DFT results

Calculations on ZnCr2O2Se2 in No. 8 (spins ferromagnetic) with PBEsol (remark: doubtful: the gap is so narrow that the bands may be inverted) yield a conduction-band effective mass of 0.56 m0.

With PBE, we obtain for Mg2In2O5 in No. 12 a conduction-band effective mass of 0.25 m0.

Calculations on ZrPtS4 in No. 156 with PBE+D3(BJ) yield a conduction-band effective mass of 0.59 m0.

With PBE, we obtain for PbZrO3 in Pnma (+3% uniaxial strain along [010]) a conduction-band effective mass of 0.40 m0.

Calculations on lanthanum niobate in No. 65 with PBEsol yield a conduction-band effective mass of 0.76 m0.

Calculations on ordered Ga0.625Al0.375N in No. 8 (-1% uniaxial strain along [001]) with PBEsol yield a conduction-band effective mass of 0.22 m0.

Calculations on Cu3NbSe2S2 in No. 35 (-1% biaxial strain in the (001) plane) with GLLB-SC yield a conduction-band effective mass of 1.12 m0.

With r2SCAN, we obtain for TiO2 in P3221 (-1.6% uniaxial strain along [1-100]) a conduction-band effective mass of 1.21 m0. Experiment gives unstrained TiO2 (anatase, I41/amd) an electron mass of 1 m_e (smallest effective mass, slightly oxygen-deficient).

Calculations on ordered Al0.5Ga0.5P in No. 156 (-2% biaxial strain in the (0001) plane) with PBE+D4 yield a conduction-band effective mass of 0.29 m0.

Calculations on orthorhombic magnesium silicon nitride (+1.6% biaxial strain in the (001) plane, other dimensions held) with PBE yield a conduction-band effective mass of 0.33 m0.

Calculations on HgSiO3 in No. 12 with PBEsol yield a conduction-band effective mass of 0.19 m0.

Calculations on RbGeBrI2 in Cm (+3.6% uniaxial strain along [001], other dimensions held) with PBE yield a conduction-band effective mass of 0.51 m0.

With PBEsol, we obtain for BaPbS2 in No. 166 (-2% uniaxial strain along [11-20]) a conduction-band effective mass of 0.26 m0.

Calculations on ZnSn3O4 in No. 99 with rev-vdW-DF2 yield a conduction-band effective mass of 0.58 m0.

Calculations on sapphire (aluminum oxide) (-3.6% biaxial strain in the (0001) plane) with GLLB-SC yield a conduction-band effective mass of 0.44 m0.

Calculations on Bi2FeAlO6 in No. 148 (+2% biaxial strain in the (0001) plane) with LDA+U yield a conduction-band effective mass of 0.81 m0.

Calculations on ordered GaSe0.75S0.25 in No. 156 (-3% biaxial strain in the (0001) plane) with r²SCAN+rVV10 yield a conduction-band effective mass of 0.51 m0.

With r²SCAN+D4, we obtain for a nanosheet of Sb2Se2Te a conduction-band effective mass of 0.12 m0.

Calculations on Zn7S4Se3 in No. 160 (+1.6% biaxial strain in the (0001) plane) with PBEsol yield a conduction-band effective mass of 0.13 m0.

Calculations on InGa2AlO6 in No. 146 with PBE yield a conduction-band effective mass of 0.24 m0.

Calculations on Sr3MgPtO6 in No. 167 (-0.8% uniaxial strain along [1-100]) with LDA (remark: doubtful) yield a conduction-band effective mass of 3.34 m0.

Calculations on ordered Sc0.5In0.5N in No. 123 with LDA yield a conduction-band effective mass of 0.09 m0.

Calculations on Ca3SnBr8 in No. 156 with LDA yield a conduction-band effective mass of 0.48 m0.

Calculations on MgZn5S6 in No. 8 with PBE yield a conduction-band effective mass of 0.19 m0.